cubic zirconium trialuminide, point defect Hf<sub>Zr</sub>, 1 out of 8 / SevenNet-0 (machine-learned potential) / substitution energy: 0.35 eV
Sc2GeTe (R3m), (11-20) surface, 9.9 Å film / r2SCAN (remark: doubtful: it includes the strain energy of another functional's geometry) / surface energy: 1.19 J/m2
tetragonal ScPd<sub>14</sub>Ag (P4/mmm, #123), neutral point defect V<sub>Pd</sub> (site 2 of 5), 32-atom simulation cell, with respect to the elemental phases / HSE06 (remark: doubtful: it includes the strain energy of another functional's geometry) / formation energy: 1.10 eV
monoclinic distrontium divanadate (C2/m, #12), (110) facet, 17.6 Å thick film / mBEEF / electron affinity: 2.95 eV
orthorhombic technetium(III) bromide (Pmmn, #59), point defect W<sub>Tc</sub>, 12.5% W substitution / r2SCAN+rVV10 / density of states within about 0.4 eV of the Fermi level: 0.847 states/eV per atom
TiSnPtS6 (R3) / SevenNet-0+D3(BJ) (machine-learned potential) (remark: doubtful: it relaxed to a cell whose proportions differ from the given one's by over 8%; without LO-TO splitting) / highest zone-center phonon: 330 cm-1
cubic SnGe<sub>2</sub>N<sub>4</sub> (Fd-3m, #227) / v2-sregTM / electron effective mass: 0.15 m_e
Ba2MgAg7 (P-4m2), Ca substituting for Mg, 1 in 4 / PBEsol / substitution energy: -0.19 eV
tetragonal NaAgC<sub>2</sub> (P4/mmm, #123) / r2SCAN / electron effective mass: 0.36 m_e
rhombohedral Ge<sub>6</sub>SnTe<sub>8</sub> (R-3, #148), 2D form, 2 ML / rev-vdW-DF2 / cleavage energy: 0.39 J/m2
orthorhombic Pd<sub>6</sub>AuCu<sub>2</sub>Sn<sub>3</sub> (Pmmm, #47), neutral point defect V<sub>Cu</sub>, periodic cell with 24 atoms / r2SCAN / density of states within about 0.4 eV of the Fermi level: 0.383 states/eV per atom
hematite (diiron trioxide), (11-20) facet, 4.7 Å thick film / HSE06 / electron affinity: 5.48 eV [observed: Fe2O3 (α, R-3c): electron affinity 4.5 eV]